Computed values

* CaLu2O4 (Pnma): r2SCAN electron occupation of the 5d subshell per lutetium atom 1.3, mean energy of the filled lutetium 5d states measured from the valence band edge -2.69 eV, electron occupation of the 4f subshell per lutetium atom 14, mean energy of the filled lutetium 4f states measured from the valence band edge -1.70 eV, electron occupation of the 2p subshell per oxygen atom 5.0, mean energy of the filled oxygen 2p states measured from the valence band edge -2.08 eV
* FeNi15Cu4 (P4/mmm): r2SCAN electron occupation of the 3d subshell per iron atom 6.6, occupied Fe 3d band centre relative to EF -3.62 eV, electron occupation of the 3d subshell per nickel atom 8.8, occupied Ni 3d band centre relative to EF -2.05 eV, electron occupation of the 3d subshell per copper atom 9.7, occupied Cu 3d band centre relative to EF -3.09 eV
* CsAsTeO₆ (P312): r2SCAN electron occupation of the 5p subshell per cesium atom 6.0, mean energy of the filled cesium 5p states measured from the valence band edge -5.10 eV, electron occupation of the 4s subshell per arsenic atom 0.7, mean energy of the filled arsenic 4s states measured from the valence band edge -9.05 eV, electron occupation of the 4p subshell per arsenic atom 1.2, mean energy of the filled arsenic 4p states measured from the valence band edge -4.77 eV
* Sc₂MgAu₃ (P3̄m1): r2SCAN electron occupation of the 3d subshell per scandium atom 2.0, occupied Sc 3d band centre relative to EF -2.49 eV, electron occupation of the 5d subshell per gold atom 9.6, occupied Au 5d band centre relative to EF -5.15 eV
* V₂Pd₈Pt (C2/m): r2SCAN electron occupation of the 3d subshell per vanadium atom 3.7, occupied V 3d band centre relative to EF -2.13 eV, electron occupation of the 4d subshell per palladium atom 9.3, occupied Pd 4d band centre relative to EF -3.09 eV, electron occupation of the 5d subshell per platinum atom 9.0, occupied Pt 5d band centre relative to EF -2.87 eV
* IrO(Se₂O₅)(SeO₃) (Cc): r²SCAN+rVV10 electron occupation of the 5d subshell per iridium atom 6.2, mean energy of the filled iridium 5d states measured from the valence band edge -4.57 eV, electron occupation of the 4p subshell per selenium atom 2.1, mean energy of the filled selenium 4p states measured from the valence band edge -5.37 eV, electron occupation of the 2p subshell per oxygen atom 4.7, mean energy of the filled oxygen 2p states measured from the valence band edge -3.48 eV
* K2ScCrS4 (P2/m): r2SCAN electron occupation of the 3p subshell per potassium atom 6.0, mean energy of the filled potassium 3p states measured from the valence band edge -13.54 eV, electron occupation of the 3d subshell per scandium atom 1.6, electron occupation of the 3d subshell per chromium atom 4.6, mean energy of the filled chromium 3d states measured from the valence band edge -1.77 eV, electron occupation of the 3p subshell per sulfur atom 5.0
* La₃Ge₇ (Cmmm): r2SCAN electron occupation of the 4p subshell per germanium atom 2.5, occupied Ge 4p band centre relative to EF -2.41 eV